DFT results

Compound	Space group	System	Method	Remark	Result	experimental value
chalcopyrite AgAlS₂	-	+1% axial strain in the [001] direction	optB88-vdW	-	computed smallest direct gap 1.941 eV	unstrained AgAlS2 (chalcopyrite, I-42d): band gap = 3.13 eV
CuInS₄Sn	I4̄	-	PET-OMAD-S+D3(BJ) (machine-learned potential)	-	lowest optical phonon at the zone centre (negative if imaginary) 76.47 cm⁻¹	-
BiK₄SbZn	R3m	-	HSE06 hybrid DFT	doubtful: it includes the strain energy of another functional's geometry	energy of mixing from K4ZnSb2 and K4ZnBi2 in the R-3m structure 0.846 meV/atom	-
AlBa₂BrO₃	P4/nmm	-	PBEsol+D3(BJ)	-	mean electron effective mass 0.47 m_e	-
SrO	P63/mmc	-	DFT (PBEsol)	-	shear modulus (Hill average) 48.57 GPa; Young's modulus (Hill average) 123.5 GPa; elastic constant C11 154.7 GPa; elastic constant C12 68.47 GPa; elastic constant C13 33.82 GPa	SrO (Fm-3m): shear modulus = 60.7 GPa (240 K, Hill average of single-crystal elastic constants), Young's modulus = 142.3 GPa (300 K, Hill average of single-crystal elastic constants)
AlCuPt₂	Cmmm	-	DFT-LDA	-	volume 13.4 Å³/atom	-
Ta4Nb3W	P4/mmm	-	r2SCAN meta-GGA	-	formation energy -0.02 eV/atom	-
TiRhAg2	I4/mmm	at 3 GPa	DFT (PBEsol)	-	lowest optical phonon at the zone centre (negative if imaginary) 92.72 cm⁻¹	-